Calculated properties

GGA-PBEsol run on Ta1 Te4 W1 [P-6m2], tungsten-site scandium (Sc_{W}), 11.1% Sc doping finished: density of states within about 0.4 eV of the Fermi level = 0.506 states/eV per atom